DFT results

Compound	System	Theory	Remark	log10 k_fwd (s⁻¹ per site, unit coverages) at 200 °C	log10 k_fwd (s⁻¹ per site, unit coverages) at 300 °C	log10 k_fwd (s⁻¹ per site, unit coverages) at 400 °C
the reaction Ru(PhEt)(chd)* + O* → Ru(chd)* + cyclo[C(CH2CH3)CH(O)CHCHCHCH]* on Ru(10-15)	PhEt: ethylbenzene, chd: 1,3-cyclohexadiene	harmonic transition-state theory on RPBE//rev-vdW-DF2	a bond is so stretched that an adsorbate may be little more than its pieces; the saddle is only one stage's, and another may be higher; the barrier may be far too high, as the path may not begin at the reactant's lowest pose; the path may not begin at the reactant's pose; DFT didn't follow the whole path	-15.7	-10.6	-7.1